NbCu2 [P63/mmc] / DFT (r2SCAN) / ΔE_f 0.07 eV/atom
monoclinic CsK2Au3C6 [C2/m, #12] / hybrid DFT (HSE06) / formation energy referenced to the P4/mmm phases of CsAuC2 and KAuC2 12.25 meV per atom